Ta2Mo [P4/nmm], (100) surface, 8.0 Å film; DFT (r2SCAN); work function: 3.78 eV
BiSnAg [I4mm], (100) surface plane, film thickness 8.4 Å; hybrid DFT (HSE06); work function: 4.15 eV